the aqueous oxidation of the Si-Si bond of SiH(SiH3)(OH)-SiH3 (a cluster model of silicon) by H2O2 with HF, 3 further explicit waters, etchant at 1 mol/L, its parts already together, one-step oxidation by ωB97M-V/C-PCM//B3LYP-D4 (remark: this method missed its lab check) -> complexation free energy at 25 °C (reactant complex minus separated reactants) 19.8 kJ/mol, ΔG‡ relative to separated reactants for 2 Si-O bonds forming, Si-Si bond breaking, O-O bond breaking and 3 H transfers, 25 °C 101.7 kJ/mol, Gibbs free energy of the product complex relative to the separated reactants at 25 °C -516.7 kJ/mol
silicon cluster Si(SiH₃)F₂-H: Si-H cleavage by acid hydrolysis with aqueous H₃O⁺, 3 additional explicit water molecules, 1 M etchant, associative mechanism by LC-ωPBE-D3(BJ)/SMD//B3LYP-D4 (remark: this method missed its lab check; probably too high, as the hydronium must stay beside the bond) -> complexation free energy at 25 °C (reactant complex minus separated reactants) 35.5 kJ/mol, ΔG of the first intermediate (adduct) vs. separated reactants at 25 °C 52.6 kJ/mol, relative free energy at 25 °C of the adduct formed as the second intermediate, with the sum of the isolated reactants set to zero 70.8 kJ/mol, relative Gibbs energy of transition state 3 (separated reactants = 0), Si–H bond cleavage and H transfer, 25 °C 101.5 kJ/mol, Gibbs free energy of the product complex relative to the separated reactants at 25 °C -46.9 kJ/mol
the aqueous cleavage of the Si-N bond of Si(CH3)(OH)2-NHSiH3 (a cluster model of SiCN) by water (helped by NH3), 3 further explicit waters, etchant at 1 mol/L, associative path by LC-ωPBE-D3(BJ)/SMD//B3LYP-D4 (remark: this method missed its lab check) -> complexation free energy at 25 °C (reactant complex minus separated reactants) 26.3 kJ/mol, Gibbs free energy of the first transition state (Si-O bond formation and H transfer) relative to the separated reactants at 25 °C 64.3 kJ/mol, ΔG of the first intermediate (adduct) vs. separated reactants at 25 °C 66.1 kJ/mol, Gibbs free energy of the second transition state (H transfer) relative to the separated reactants at 25 °C 77.5 kJ/mol, relative free energy at 25 °C of the adduct formed as the second intermediate, with the sum of the isolated reactants set to zero 43.8 kJ/mol, Gibbs free energy of the product complex relative to the separated reactants at 25 °C -12.9 kJ/mol
neutral Si–O bond hydrolysis in Si(OH)₂F–OSiH₃ (SiO₂ cluster model) in water, in neat water with 4 additional explicit waters, associative route by LC-ωPBE-D3(BJ)/SMD//B3LYP-D4 (remark: this method missed its lab check) -> complexation free energy at 25 °C (reactant complex minus separated reactants) 10.1 kJ/mol, ΔG‡(TS1) vs. separated reactants (Si–O formation, 25 °C) 44.6 kJ/mol, ΔG of the first intermediate (adduct) vs. separated reactants at 25 °C 31.3 kJ/mol, relative free energy at 25 °C of the adduct formed as the second intermediate, with the sum of the isolated reactants set to zero 48.5 kJ/mol, ΔG(TS3, H transfer) vs. separated reactants at 25 °C 56.1 kJ/mol, Gibbs free energy change for forming the third intermediate (adduct) from the isolated reactants at 25 °C 50.8 kJ/mol
aqueous reaction in which a water molecule cleaves the B-O bond of B(OH)₂-OSi(OH)₃ (model cluster for borosilicate glass), etchant at 1 mol/L, no additional explicit waters, direct adduct-free path by LC-ωPBE-D3(BJ)/SMD//B3LYP-D4 (remark: this method missed its lab check) -> complexation free energy at 25 °C (reactant complex minus separated reactants) 10.8 kJ/mol, ΔG(TS) relative to separated reactants (B–O formation, B–O scission, H transfer, 25 °C) 144.2 kJ/mol, Gibbs free energy of the product complex relative to the separated reactants at 25 °C 9.5 kJ/mol
HF₂⁻ cleavage of Si-O in Si(CH₂NH₂)(OH)₂-OSiH₃(aq), a cluster model of a low-κ film or a silane monolayer, 3 additional explicit water molecules, 1 M etchant, associative mechanism by LC-ωPBE-D3(BJ)/SMD//B3LYP-D4 (remark: this method missed its lab check) -> complexation free energy at 25 °C (reactant complex minus separated reactants) -16.2 kJ/mol, ΔG‡(TS1) vs. separated reactants (Si–F formation, 25 °C) 2.1 kJ/mol, ΔG(INT) vs. separated reactants (adduct, 25 °C) -20.1 kJ/mol, ΔG(isolated reactants → transition state 2) for cleavage of the Si–O bond at 25 °C 29.9 kJ/mol, Gibbs free energy of the product complex relative to the separated reactants at 25 °C 3.6 kJ/mol
wet-etch step in which aqueous HF₂⁻ breaks the Si-H bond of the silicon model cluster Si(SiH₃)₃-H, without additional explicit water molecules, etchant 1 mol L⁻¹, associative route by r2SCAN-D4/SMD//B3LYP-D4 (remark: this method missed its lab check; with so few waters the separated reactants lie too high, so the etchant seems too reactive) -> complexation free energy at 25 °C (reactant complex minus separated reactants) 23.7 kJ/mol, ΔG‡(TS1) vs. separated reactants (Si–F formation, 25 °C) 77.3 kJ/mol, ΔG(INT) vs. separated reactants (adduct, 25 °C) 47.6 kJ/mol, ΔG(TS2, Si–H cleavage + H transfer) vs. separated reactants at 25 °C 65.1 kJ/mol, Gibbs free energy of the product complex relative to the separated reactants at 25 °C -41.6 kJ/mol
Si–Si bond rupture in aqueous medium with F⁻ as the etching species (silicon represented by the cluster Si(OH)₃–SiH(SiH₃)₂), 3 additional explicit water molecules, 1 M etchant, associative mechanism by r2SCAN-D4/SMD//B3LYP-D4 (remark: this method missed its lab check) -> complexation free energy at 25 °C (reactant complex minus separated reactants) 4.3 kJ/mol, ΔG‡(TS1) vs. separated reactants (Si–F formation, 25 °C) 35.2 kJ/mol, ΔG of the first intermediate (adduct) vs. separated reactants at 25 °C 23.6 kJ/mol, G_rel of the second TS (Si–Si bond rupture, 25 °C, zero at the isolated reactants) 27.8 kJ/mol, free energy of intermediate 2, with the bond cleaved and a new group on the centre, relative to the isolated reactants at 25 °C -7.6 kJ/mol, ΔG(TS3, H transfer) vs. separated reactants at 25 °C -2.4 kJ/mol
neutral Si–Ge bond hydrolysis in Si(OH)F₂–GeH₃ (SiGe cluster model) in water, in neat water with 3 additional explicit waters, associative route by ωB97M-V/SMD//B3LYP-D4 (remark: this method missed its lab check) -> complexation free energy at 25 °C (reactant complex minus separated reactants) 14.7 kJ/mol, free energy of TS1 with respect to the isolated reactants at 25 °C (Si–O formation with 2 H transfers) 51.5 kJ/mol, ΔG of the first intermediate (adduct) vs. separated reactants at 25 °C 32.6 kJ/mol, ΔG(isolated reactants → transition state 2) for cleavage of the Si–Ge bond at 25 °C 69.6 kJ/mol, free energy of intermediate 2, with the bond cleaved and a new group on the centre, relative to the isolated reactants at 25 °C 53.3 kJ/mol, Gibbs free energy of the product complex relative to the separated reactants at 25 °C -89.4 kJ/mol
H₂O₂ cleavage of the In-N bond in In(OH)F(H₂O)-NHIn(OH)₂(H₂O), a cluster model of InN, in aqueous solution, with the O-O bond of H₂O₂ left intact, explicit solvation by 3 further H2O, 1 mol dm⁻³ etchant, mechanism in which the metal first coordinates the new ligand by ωB97M-V/C-PCM//B3LYP-D4 (remark: this method missed its lab check; includes the metal's uptake of water; the metal may hold too few waters; forms with a further bridge, which can be much lower, were left out) -> complexation free energy at 25 °C (reactant complex minus separated reactants) -58.2 kJ/mol, ΔG‡(TS1) vs. separated reactants (In–O formation, 25 °C) -45.1 kJ/mol, Gibbs free energy of the intermediate (bond intact, new non-water ligand on the metal) relative to the separated reactants at 25 °C -67.6 kJ/mol, ΔG(separated reactants → TS2) for In–N bond cleavage with transfer of hydrogen at 25 °C 4.3 kJ/mol, Gibbs free energy of the product complex relative to the separated reactants at 25 °C -37.3 kJ/mol
silicon oxidation by aqueous H₂O₂ in the cluster approximation (Si-Si bond of SiH(SiH₃)₂-SiH₃), no further explicit waters, etchant at 1 mol/L, one-step oxidation by PBE0-D3(BJ)/SMD//B3LYP-D4 (remark: this method missed its lab check) -> complexation free energy at 25 °C (reactant complex minus separated reactants) 23.0 kJ/mol, G_TS − G_reactants (separated reactants) for making 2 Si-O bonds and breaking Si-Si and O-O, at 25 °C 164.8 kJ/mol, Gibbs free energy of the product complex relative to the separated reactants at 25 °C -438.9 kJ/mol
wet chemical oxidation of the Si-Ge bond in SiGe (cluster model SiH₂(GeH₃)-GeH₃) by aqueous H₂O₂, extra explicit H2O: 6, etchant: 1 mol/L, reaction type: multistep oxidation by LC-ωPBE-D3(BJ)/SMD//B3LYP-D4 (remark: this method missed its lab check) -> complexation free energy at 25 °C (reactant complex minus separated reactants) 27.4 kJ/mol, ΔG(INT) vs. separated reactants (adduct, 25 °C) 98.3 kJ/mol, ΔG(TS2) vs. separated reactants, Ge–O bond forming, Si–Ge and O–O bonds breaking, 3 H transfers, T = 25 °C 144.2 kJ/mol
the aqueous cleavage of the Si-N bond of SiF3-N(SiH3)2 (a cluster model of silicon nitride) by acetic acid, 3 further explicit waters, etchant at 1 mol/L, associative path by ωB97M-V/SMD//B3LYP-D4 (remark: this method missed its lab check) -> complexation free energy at 25 °C (reactant complex minus separated reactants) 28.2 kJ/mol, ΔG of the first intermediate (adduct) vs. separated reactants at 25 °C 11.9 kJ/mol, relative free energy at 25 °C of the adduct formed as the second intermediate, with the sum of the isolated reactants set to zero 11.1 kJ/mol, Gibbs free energy of TS3 (2 H transfers) relative to the separated reactants at 25 °C 47.1 kJ/mol, Gibbs free energy change for forming the third intermediate (adduct) from the isolated reactants at 25 °C 11.2 kJ/mol, Gibbs energy of the fourth transition state relative to the separated reactants (Si-O forms and 3 H transfers, 25 °C) 36.0 kJ/mol
F⁻ attack on a GeH₂(SiH₃)-SiH₃ cluster representing SiGe with Ge–Si bond rupture in aqueous medium, 2 extra explicit H2O, [etchant] = 1 M, direct route, no adduct by r2SCAN-D4/SMD//B3LYP-D4 (remark: this method missed its lab check) -> complexation free energy at 25 °C (reactant complex minus separated reactants) 34.2 kJ/mol, Gibbs energy of the first transition state relative to the separated reactants (Ge-F forms, Ge-O forms and Ge-Si breaks, 25 °C) 159.0 kJ/mol, Gibbs free energy change from the separated reactants to the bond-cleaved intermediate bearing a new group on the central atom at 25 °C 152.5 kJ/mol, Gibbs free energy of the second transition state (H transfer) relative to the separated reactants at 25 °C 144.7 kJ/mol, Gibbs free energy of the product complex relative to the separated reactants at 25 °C 46.6 kJ/mol
rupture of the Si–N linkage upon OH⁻ attack on Si(OH)₃–NHSiH₃ (a molecular model of silicon nitride) in aqueous media, etchant 1 mol dm⁻³, 1 additional explicit solvent water, associative mechanism by ωB97M-V/C-PCM//B3LYP-D4 (remark: this method missed its lab check; with so few waters the separated reactants lie too high, so the etchant seems too reactive) -> complexation free energy at 25 °C (reactant complex minus separated reactants) -36.3 kJ/mol, Gibbs free energy of the first transition state (Si-O bond formation and H transfer) relative to the separated reactants at 25 °C 9.4 kJ/mol, ΔG of the first intermediate (adduct) vs. separated reactants at 25 °C -27.6 kJ/mol, Gibbs free energy of the second transition state (H transfer) relative to the separated reactants at 25 °C 15.6 kJ/mol, relative free energy at 25 °C of the adduct formed as the second intermediate, with the sum of the isolated reactants set to zero 16.7 kJ/mol, Gibbs free energy of the product complex relative to the separated reactants at 25 °C -59.9 kJ/mol
the aqueous cleavage of the In-As bond of In(OH)2(H2O)-AsH2 (a cluster model of InAs) by OH⁻, 4 further explicit waters, etchant at 1 mol/L, hydrolysis by ωB97M-V/SMD//B3LYP-D4 (remark: this method missed its lab check; includes the metal's uptake of water; the metal may hold too few waters) -> complexation free energy at 25 °C (reactant complex minus separated reactants) -41.0 kJ/mol, ΔG_TS1 vs. separate reactants (In-As breaking, 25 °C) 62.1 kJ/mol, free energy of the intermediate referenced to the isolated reactants, bond broken with no new group other than water on the metal, T = 25 °C 50.1 kJ/mol, Gibbs free energy of the second transition state (H transfer) relative to the separated reactants at 25 °C 68.1 kJ/mol, Gibbs free energy of the product complex relative to the separated reactants at 25 °C 3.1 kJ/mol